Computed values

Crystal  Symmetry  System  Theory  Remark  Result
TiVO4  Pmn21  +1.5% biaxial strain in the (001) plane  PBEsol  -  density of states N(E) averaged over approximately EF ± 0.4 eV 0.361 states/eV per atom; spin polarization around the Fermi energy 90.08 %; largest local spin magnetic moment μ_spin 0.772 Bohr magnetons; E_strain 4.382 meV atom⁻¹; average of the two in-plane principal stresses (tension taken as positive) 4.777 GPa
tetragonal La3FeAl2O9  P4/mmm  at 12 GPa  revPBE  -  density of states N(E) averaged over approximately EF ± 0.4 eV 0.173 states/eV per atom; spin polarization around the Fermi energy -61.22 %
cubic Zn3O4  Fd-3m  +2.4% biaxial strain in the (111) plane, other dimensions held  PBEsol  doubtful  density of states N(E) averaged over approximately EF ± 0.4 eV 0.839 states/eV per atom; E_strain 12.48 meV atom⁻¹
tetragonal LiAuSb  P4_222  -  r2SCAN+D3(BJ)  -  density of states N(E) averaged over approximately EF ± 0.4 eV 0.382 states/eV per atom; energy difference ΔE with respect to the F-43m ordered configuration 102.3 meV atom⁻¹